Simulation summary

We ran HSE06 on the Se-on-As substitutional defect at the interface of Al$_{0.5}$Ga$_{0.5}$As on (001)-oriented GaAs (areal density 1.56 × 10¹⁴ cm⁻²) and found that its energy at the As site in bulk GaAs relative to the main interface site is 0.07 eV, its energy with respect to the main interfacial site when replacing arsenic in the first atomic layer of GaAs is 0.04 eV, its energy difference ΔE (As site in the 2nd Al$_{0.5}$Ga$_{0.5}$As atomic plane minus main interfacial site) is 0.00 eV and its energy at the As site in bulk Al$_{0.5}$Ga$_{0.5}$As relative to the main interface site is -0.02 eV. When C incorporated on Ge or Si sites at the SiO$_{2}$/Si$_{0.75}$Ge$_{0.25}$(001) heterojunction interface (areal density 1.66 × 10¹⁴ cm⁻²) is calculated with r2SCAN (remark: energies inside the oxide are probably several eV too high; an idealized interface; this method failed its lab check), the energy with respect to the main interfacial site when replacing silicon in the first atomic layer of Si$_{0.75}$Ge$_{0.25}$ is 3.50 eV, the energy at the Si site in bulk SiO$_{2}$ relative to the main interface site is 6.16 eV and the energy at the O site in bulk SiO$_{2}$ relative to the main interface site is 3.38 eV. We ran HSE06 on Zn in place of In at the interface of TiN(001) on InP(001) (1.43×10¹⁴ per cm²) (remark: a nearly equal site gives another shift; an idealized interface; the same calculation in r2SCAN failed its lab check on Si and Ge) and found that its energy at the In site in bulk InP relative to the main interface site is 0.73 eV, its site energy w.r.t. the main interface site (substituting for In, 4th InP atomic layer) is 0.13 eV and its energy difference ΔE (In site in the 2nd InP atomic plane minus main interfacial site) is 0.00 eV. We ran r2SCAN on substitutional Sb on the Ge site at the GaAs/Ge(110) interface (areal density 1.46 × 10¹⁴ cm⁻²) and found that its energy difference ΔE for Ge-site substitution in bulk-like Ge, measured from the main interface site is 0.04 eV, its energy on the substitutional site in the fourth atomic layer of Ge relative to the main interface site is 0.05 eV, its energy at the substitutional site in the second Ge atomic layer relative to the main interface site is 0.07 eV and its relative energy when substituting for Ge in the first Ge atomic layer (main interface site = 0) is 0.00 eV. We ran r2SCAN on Na_i at the β-Si$_{3}$N$_{4}$/Si(111) interface (areal density 1.95 × 10¹⁴ cm⁻²) (remark: another sort of site lies lower; an idealized interface; this method failed its lab check) and found that its ΔE (interstitial in Si bulk minus main interface site) is 2.02 eV, its E(X_N, interface) − E(X, main interface site) is -0.28 eV and its relative energy of the interface interstitial (main interface site as zero) is 0.00 eV. When Bi in place of Si at the interface of Y3Si5(0001) on Si(111) (1.3×10¹⁴ per cm²) is calculated with r2SCAN (remark: a lone dopant may differ; an idealized interface; this method failed its lab check), the energy difference ΔE (Si site in the 2nd Y$_{3}$Si$_{5}$ atomic plane minus main interfacial site) is 0.09 eV and the energy at the Si site in bulk Y$_{3}$Si$_{5}$ relative to the main interface site is -0.54 eV. We ran r2SCAN on silver contact on GaAs, Ag(110)/GaAs(110), with zinc on the gallium site at the interface (areal density 2.2 × 10¹⁴ cm⁻²) (remark: an idealized interface; this method failed its lab check on Si and Ge) and found that its energy at the Ga site in bulk GaAs relative to the main interface site is 0.66 eV, its ΔE vs. main interface site (replacing Ga, GaAs atomic layer 5) is 0.53 eV, its energy difference ΔE (Ga site in the 2nd GaAs atomic plane minus main interfacial site) is 0.23 eV and its energy with respect to the main interfacial site when replacing gallium in the first atomic layer of GaAs is 0.00 eV. We ran r2SCAN on Si_Ge substitutional impurity at the NiGe(212)∥Ge(001) interface (areal density 1.55 × 10¹⁴ cm⁻²) (remark: the contact is strongly strained; an idealized interface; this method failed its lab check) and found that its energy at the Ge site in bulk NiGe relative to the main interface site is 0.07 eV. When Co substituting for Ti at the TiC(111)/4H-SiC(0001) interface (areal density 3.05 × 10¹⁴ cm⁻²) is calculated with r2SCAN (remark: a lone dopant may differ; an idealized interface; this method failed its lab check on Si and Ge), the energy with respect to the main interfacial site when replacing titanium in the first atomic layer of TiC is 0.00 eV and the energy at the Ti site in bulk TiC relative to the main interface site is 1.89 eV. We ran r2SCAN on As_Si substitutional impurity at the TiSi(101)∥Si(001) interface (areal density 1.69 × 10¹⁴ cm⁻²) (remark: a nearly equal site gives another shift; an idealized interface; this method failed its lab check) and found that its energy difference ΔE (Si site in the 2nd TiSi atomic plane minus main interfacial site) is 0.20 eV and its energy at the Si site in bulk TiSi relative to the main interface site is 0.36 eV. We ran r2SCAN on H_i at the Au(001)/GaAs(001) interface (areal density 1.56 × 10¹⁴ cm⁻²) (remark: a lone dopant may differ; an idealized interface; this method failed its lab check on Si and Ge) and found that its energy of an interstitial in GaAs away from the interface, relative to the main interface site is 1.46 eV, its relative energy of the interface interstitial (main interface site as zero) is 0.00 eV, its ΔE (interstitial in Au bulk minus main interface site) is 0.52 eV and its energy difference ΔE for Au-site substitution in bulk-like Au, measured from the main interface site is 0.54 eV. When H_i at the Al(001)/Ge(001) interface (areal density 1.55 × 10¹⁴ cm⁻²) is calculated with HSE06 (remark: an idealized interface; the same calculation in r2SCAN failed its lab check), the ΔE (interstitial in Ge bulk minus main interface site) is 1.31 eV, the relative energy of the interface interstitial (main interface site as zero) is 0.00 eV, the E(X_Al, interface) − E(X, main interface site) is -0.07 eV and the ΔE (interstitial in Al bulk minus main interface site) is 0.30 eV.